Computed values

- monoclinic ordered InTe$_{0.5}$Se$_{0.5}$ [P2/m, monoclinic]: HSE06+D3(BJ) (remark: doubtful: it includes the strain energy of another functional's geometry) formation energy referenced to the R$\bar{3}$m phases of InTe and InSe 9.7 meV per atom